Simulation summary

Compound & Symmetry & Case & Functional & Calculated bandgap [eV] \\
\hline
Co4PdCu & P-6, No. 174 & +0.8% uniaxial strain parallel to [11-20] & HSE06 & 0.00 \\